Crystal & Case & Theory & Remark & Result \\
\hline
β-Si3N4(0001) with NH2 and NH coverages of 6.0 and 6.0 nm⁻² & band of the bend of NH bonded to two Si (one mode per cell) at the reacting site after the step N-H* + SiPh(OMe)3 → N-SiPh(OMe)2* + MeOH, supercell cross-section 1.5 nm² & PBEsol & not checked against measurements; the product may have lower forms & per-cell infrared absorption intensity for light polarized normal to the surface 94 km/mol \\
Si0.5Ge0.5(100)-(2×1), with one Cl on each dimer atom & C atom (in C2H5; bonded to 2 H and C, and to Ge of the surface) of reacted ZnEt2 (split into C2H5ClZn (with Cl from the slab, on Cl) and C2H5 (on Ge)), coverage 0.82 per nm² & PBEsol ΔSCF on r2SCAN+rVV10 geometries & not checked against measurements; one random arrangement of the alloy; other products may be lower & C 1s XPS binding-energy shift relative to C bonded to 2 H, C and Zn in gas-phase DEZn -0.13 eV \\
SiO2 on Si(001) (model 3) & added N atom (bonded to 1 H at 1.01 Å and 2 Si at 1.68 to 1.71 Å; 1.1 Å into the Si from the interface) at a regular Si-Si bond with added NH (charge 0; 1.2 Å into the Si from the interface) in a stack & PBEsol ΔSCF on HSE06 geometries & atoms' shifts narrowly missed their lab check; one small model of the interface & N 1s BE (vs. Si VBM, calibrated to one measured peak) 397.45 eV \\
baddeleyite-type hafnium(IV) oxide & N-Ta pair (N_i–Ta_Hf), charge +1, spin 1/2, about C1 symmetry, nucleus: O with 1 N at 1.34 Å, 1 Ta at 2.03 Å and 2 Hf at 2.53 to 2.73 Å, part of the defect, 1.34 Å from the atom with the most spin & HSE06 & this charge is never the stable one & ¹⁷O isotropic hyperfine coupling constant -33.3 MHz; A_dip(¹⁷O) (A∥ = A_iso + 2A_dip) -62.6 MHz; ¹⁷O NQCC -8.66 MHz; EFG asymmetry (Vxx − Vyy)/Vzz 0.48; atomic spin population (Voronoi partitioning) 0.339 electrons; integrated s spin density inside the atomic PAW sphere 0.006 electrons \\